DFT results

1. shorted MIM capacitor with a wurtzite Al$_{0.67}$Sc$_{0.33}$N(0001) dielectric and Mo(110) electrodes, 8 cation planes thick, ordered alloy with zigzag chains of the rarer cation, bcc Mo strained to fit the film, single domain, with Y in place of all the outermost cations at its top interface, polarized toward the top interface: TASK on r2SCAN+rVV10 geometries (remark: not checked against measurements; an interface reacted) n-type Schottky barrier shift at the top interface with respect to the stoichiometric case 0.43 eV
2. short-circuited Ru(0001)/Pca2_1-Hf$_{0.5}$Zr$_{0.5}$O$_2$(111)/Ru(0001) heterostructure, 6 cation planes thick, ordered alloy, hcp Ru strained to fit the film, abrupt single-domain model, polarization counted from cubic fluorite, with Mg in place of all the outermost cations and 1 O removed for each outermost cation at its top interface, polarized toward the top interface: RPBE on r2SCAN+rVV10 geometries (remark: not checked against measurements) n-type Schottky barrier shift at the top interface with respect to the stoichiometric case 0.28 eV
3. short-circuited TaN(111)/Pca2_1-Hf$_{0.5}$Zr$_{0.5}$O$_2$(001)/TaN(111) heterostructure with each electrode terminated by its Ta plane, 8 cation planes thick, ordered alloy, rock-salt TaN strained to fit the film, abrupt single-domain model, polarization counted from cubic fluorite, with 1/2 O removed and 1/2 N added for each outermost cation at its top interface, polarized toward the top interface: RPBE on r2SCAN+rVV10 geometries (remark: not checked against measurements; an electrode reconstructed; a band edge is near the Fermi level in r2SCAN+rVV10, so carriers may spill into the film; electrons in the film probably pin an interface's barrier; an electrode reconstructed in the reference capacitor) n-type Schottky barrier shift at the top interface with respect to the stoichiometric case -1.51 eV
4. polar o-phase (Pca21) Hf$_{0.5}$Zr$_{0.5}$O$_2$ (111) layer between two grounded Ir (111) contacts, 6 cation planes thick, ordered alloy, fcc Ir strained to fit the film, abrupt single-domain model, polarization counted from cubic fluorite, with 1/2 H added for each outermost cation at its top interface, polarized toward the top interface: RPBE on r2SCAN+rVV10 geometries (remark: not checked against measurements) n-type Schottky barrier shift at the top interface with respect to the stoichiometric case -0.24 eV
5. MFM capacitor at 0 V (ferroelectric: tetragonal P4mm BaTiO$_3$ (001), both electrodes: Pt (001)), 17 cation planes thick, ending in BaO, fcc Pt strained to fit the film, abrupt single-domain model, with Pb in place of all the outermost cations at its top interface, polarized away from the top interface: RPBE on r2SCAN+rVV10 geometries (remark: not checked against measurements) n-type Schottky barrier shift at the top interface with respect to the stoichiometric case 0.21 eV
6. short-circuited Ru(0001)/Pca2_1-HfO$_2$(111)/Ru(0001) heterostructure, 6 cation planes thick, hcp Ru strained to fit the film, abrupt single-domain model, polarization counted from cubic fluorite, with 1/2 O removed and 1/2 N added for each outermost cation at its top interface, polarized away from the top interface: TASK on r2SCAN+rVV10 geometries (remark: not checked against measurements) n-type Schottky barrier shift at the top interface with respect to the stoichiometric case -0.11 eV